rev-vdW-DF2 run on cyclo-[CH₂CH₂CH₂CHCHCH] on Si-terminated Mo₅Si₃(110) finished: closest C(ads)–Si(surf) contact = 1.92 Å, closest C(ads)–Mo(surf) contact = 2.34 Å, maximum C–C bond distance in the adsorbate = 1.54 Å
hybrid DFT (HSE06) run on an O vacancy with added NH near the interface of amorphous HfO2 on amorphous InGa3Zn2O8, 0.7 Å into the amorphous InGa3Zn2O8 from interface 1 (remark: one site in one model; a nearby site is lower; a lower state of another sort isn't counted; a lower structure may be missing; the passivant doesn't stay bonded at the defect; includes a wider rearrangement of the stack; not checked against measurements) finished: E_b vs. free NH radical (E_F = E_VBM of a-InGa₃Zn₂O₈, positive if bound) = 6.65 eV, binding energy relative to an isolated NH radical (positive if bound) with the Fermi level at midgap of amorphous InGa₃Zn₂O₈ = 3.79 eV
RPBE on r2SCAN geometries run on Si3N4, recoiling Si atom, β-Si3N4 structure, bonded to 4 N, 182-atom cell at 0 K, kicked along [0.18 -0.36 0.18 -1], 49° from pointing at a bonded neighbour, on a line that passes 0.8 Å from the Si atom 4.1 Å ahead, one trajectory after a recoil of 67.5 eV (remark: not checked against measurements) finished: stored energy E_stored of the displacement damage after structural relaxation = 9.07 eV
DFT (r2SCAN) run on amorphous InGaZnO4 of low density (4.75 g/cm³), O atom (bonded to 1 In, 1 Ga and 1 Zn; 3.80 Å from the defect) at an O vacancy holding two H (charge +2; as one H on metal and a hydroxyl; the missing O was bonded to 1 In and 3 Zn; nearest metals Zn at 1.9 Å, In at 1.9 Å, Zn at 2.0 Å, Zn at 3.1 Å and Zn at 3.2 Å) (remark: not checked against measurements; a learned potential made the glass; without the cell's charged background, about 0.2 eV higher per unit of positive charge; with the core hole its sign may differ) finished: initial-state O 1s core-level binding energy shift relative to the O average in the defect-free film = 0.37 eV, change in the atom's initial-state O 1s binding energy on introducing the defect = -0.11 eV